DFT results

Q: What does r2SCAN+rVV10 give for a substrate-free ZrO₂ film with a thickness of 6 cation layers, cut parallel to the (111) plane of the polar Pca21 crystal (polar axis c, with 1 × (OH⁻ added on the positive face and H⁺ added on the negative face), doped with 1 Ti for Zr per 46 Å² cell, dopants in the middle layers) (remark: not checked against measurements)?
A: The mean change on doping in the bond vectors of cation layer 1 (counted from the polarization's positive face) is 0.01 Å, the mean change on doping in the bond vectors of cation layer 2 (counted from the polarization's positive face) is 0.02 Å, the mean change on doping in the bond vectors of cation layer 3 (counted from the polarization's positive face) is 0.04 Å, the mean change on doping in the bond vectors of cation layer 4 (counted from the polarization's positive face) is 0.09 Å, the mean change on doping in the bond vectors of cation layer 5 (counted from the polarization's positive face) is 0.04 Å and the mean change on doping in the bond vectors of cation layer 6 (counted from the polarization's positive face) is 0.01 Å.